Simulation summary

We ran DFT-PBEsol on monoclinic Ga4Al2N4SbP (Cm) (remark: doubtful: the cell and its end members may not have kept one structure) and found that its ΔE_mix vs. Imm2 Ga2AlN2P and Imm2 Ga2AlN2Sb is 46.98 meV per atom.